transition-state theory on HSE06-D3(BJ)//r2SCAN+rVV10 gives the reaction O-[C3H9Si]* + ZrCp(NMe2)3 → O-Zr(C5H5)(NMe2)2* + [C3H9Si]NMe2 (ZrCp(NMe2)3 = (cyclopentadienyl)tris(dimethylamido)zirconium) at a full inhibitor layer of (dimethylamino)trimethylsilane (bound by SiMe3(NMe2) + H* → SiC3H9* + C2H7N; 2.5 per nm²), less one molecule per cell, on a-HfO2 with an OH site density of 6.7 sites/nm² (1.19 nm² cell, gas at 10 Pa) (remark: not checked against measurements; from a constrained structure, not a true saddle; one patch of a glass that a learned potential made; with estimated vibrations) a log10 of the rate constant of the reaction from the adsorbed state in s⁻¹ (250 °C) of -8.8.

transition-state theory on optB88-vdW//r2SCAN+rVV10 predicts that H2 adsorbed on a full inhibitor layer of butyl(dimethylamino)dimethylsilane (bound by SiMe2(nBu)(NMe2) → SiC8H20N* + ½ H2; 2.0 per nm²) on bare W(110) (1.48 nm² cell) (remark: r2SCAN+rVV10 missed its lab check on layers' densities and losses) has a Arrhenius activation energy of molecular desorption (250 °C) of 0.03 eV, a log10 of the rate constant of molecular desorption in s⁻¹ (150 °C) of 10.7, a log10 of the rate constant of molecular desorption in s⁻¹ (250 °C) of 10.8, a log10 of the rate constant of molecular desorption in s⁻¹ (350 °C) of 10.8 and a log10 of the rate constant of molecular desorption in s⁻¹ (450 °C) of 10.8.

transition-state theory on optB88-vdW//r2SCAN+rVV10 predicts that the reaction N-H* + Hf(MeCp)2Me(OMe) → N-Hf(MeCp)2Me* + MeOH (Hf(MeCp)2Me(OMe) = methoxo(methyl)bis(methylcyclopentadienyl)hafnium) on α-cristobalite SiO2(101) with 4.9 NH2 per nm² (1.63 nm² cell, gas at 10 Pa) (remark: r2SCAN+rVV10 missed its lab check on sticking probabilities; the slab has a lower form; the surface is metastable, as it has a lower form) has a Arrhenius activation energy of the reaction from the adsorbed state (250 °C) of 1.20 eV, a log10 of the rate constant of the reaction from the adsorbed state in s⁻¹ (250 °C) of -1.6, a log10 of the reverse rate constant in s⁻¹ (250 °C) of 12.9 and a log10 of the reaction probability per collision (250 °C) of -10.1.

r2SCAN+rVV10 gives MoCl5 adsorbed on a full inhibitor layer of diethyl disulfide (bound by Et2S2 → 2 C2H5S*; 2.8 per nm²), less one molecule per cell, on clean (100)-oriented TiN surface (1.78 nm² cell) (remark: not checked against measurements; the adsorbed precursor is ionized, so this holds only at about one per cell) a molecular adsorption energy (negative if bound) of -1.99 eV.

transition-state theory on r2SCAN+rVV10 predicts that the reaction Ir(MeCp)(chd) → Ir(MeCp)* + chd* (Ir(MeCp)(chd) = (1,3-cyclohexadiene)(methylcyclopentadienyl)iridium) on clean ruthenium (0001) surface (1.01 nm² cell, gas at 10 Pa) (remark: this method missed its lab check on sticking probabilities; crowded by its periodic images; the adsorbed molecule has a nearly broken bond; the saddle covers only part of the step; with estimated vibrations) has a log10 of the net rate per site in s⁻¹, ignoring competing reactions (150 °C) of -5.3, a log10 of the net rate per site in s⁻¹, ignoring competing reactions (250 °C) of -1.5, a log10 of the net rate per site in s⁻¹, ignoring competing reactions (350 °C) of 1.0 and a log10 of the net rate per site in s⁻¹, ignoring competing reactions (450 °C) of 2.8.